baddeleyite-type hafnia, Mg_{Hf}-Nb_{Hf} complex, charge 0, spin 1/2, about C1 symmetry, nucleus: O with 3 Hf at 2.05 to 2.19 Å, 2.63 Å from the atom with the most spin
functional: PBEsol on HSE06 geometries
remark: this charge is never the stable one; the sign means little, as η is near 1
quadrupolar coupling constant χ of oxygen-17: -1.74 MHz

nickel monosilicide (Pnma, #62), Ge–C complex, with Ge substituting for Si and C sitting off-center in the Ni vacancy,, MnP-type, 96-site supercell, r = 2.01 Å (lattice-site spacing 2.26 Å), sharing 1 host neighbour(s), C environment 3 Si, 1 Ni
functional: DFT-r2SCAN
shortest C-Si interatomic distance: 1.88 angstrom
off-center displacement of C: 0.94 angstrom

Ni3Sn4 (C2/m), (110) top surface, current in that plane and perpendicular to [001], single crystal with fully diffuse surfaces
functional: r2SCAN + a Boltzmann size-effect model
remark: not checked against measurements; its bulk resistivity comes from a calculation that missed its lab check
line resistivity at 295 K (5 nm CD, aspect ratio 1): 76.8 uOhm cm
line resistivity at 295 K (10 nm CD, aspect ratio 1): 48.8 uOhm cm
line resistivity at 295 K (20 nm CD, aspect ratio 1): 34.7 uOhm cm

bare Ta(110) substrate, ordered monolayer of the amine C18H39N (R-NH2 → RNH2*, R = octadecyl)
functional: rev-vdW-DF2
remark: this kind of calculation missed its lab check
grafting density giving the lowest per-molecule energy (of 3.72, 4.35 and 5.21): 3.72 molecules/nm²

gas-phase dissociative ionization e⁻ + MgH(NEt2) → Mg(NEt2) + H⁺ + 2 e⁻
functional: B2GP-PLYP-D3(BJ)//ωB97X-D3(BJ)
remark: not checked against measurements
thermochemical reaction threshold ΔE(0 K): 16.50 eV

free-standing ZrO2 slab (parent phase: monoclinic P21/c, orientation: (-111), cation layers: 6), 2×1 cell, bare, 2 La on Zr sites and 1 O vacancy per 89 Å² cell, dopants in the outermost cation layer
functional: r2SCAN+rVV10
remark: not checked against measurements
effective coordination number averaged over La sites: 5.45
average bond length around lanthanum: 2.376 angstrom
mean Bader charge q_B of lanthanum: 2.15 e
minimum distance between lanthanum atoms: 3.87 angstrom
distance from the O vacancy to the nearest La atom: 2.07 angstrom
average change in bond vectors far from the dopants: 0.00 angstrom

hydroxylated monoclinic ZrO2 (-111) facet with 4.5 μ-OH groups per nm², Ta atom (in Cl4Ta; bonded to 4 Cl, and to 2 O of the surface) of the adsorbed product of the step O-H* + TaCl5 → O-TaCl4* + HCl, adsorbate coverage of 0.75 per nm²
functional: PBEsol ΔSCF on r2SCAN+rVV10 geometries
remark: its lab check passed, but had no case like this; its calibration, in a metal, may not carry over; the product may have lower forms; less sure for a transition metal in a compound
Ta 4f7/2 binding energy (referenced to the vacuum level of the adsorbate-free surface, calibrated to one measured line): 30.42 eV

zinc-blende gallium arsenide (F-43m, #216), Co_{i}, charge +1, spin 1, about Td symmetry, nucleus: Ga with 4 As at 2.45 to 2.47 Å, 4.71 Å from the atom with the most spin, mean of 12 alike
functional: DFT-HSE06
remark: the isotropic part lacks core polarization
smallest-magnitude principal value of the ⁶⁹Ga hyperfine tensor: 9.46 MHz
⁶⁹Ga principal hyperfine coupling constant (second largest in magnitude): 9.69 MHz
⁶⁹Ga A-tensor eigenvalue of largest magnitude: 11.7 MHz